H-doped Al Σ5 (210)[001] symmetric tilt grain boundary (fcc), solute in its most stable interstitial site, area per solute 0.89 nm² / r²SCAN (remark: this method missed its lab check) / solute trapping energy relative to an interstitial site in bulk Al, negative if trapped: -0.36 eV
O segregant at the Ti-terminated Al(111)/TiN(111) coincidence interface, 0.90 nm² of interface per solute atom, surface cell ratio 13:12, relative rotation 16.1°, residual TiN strain -1.7% / -1.7% / r²SCAN (remark: not checked against measurements; an idealized interface, with no sites tried inside the TiN) / solute binding energy at the most stable site relative to an interstitial site in bulk Al, negative if bound: -0.44 eV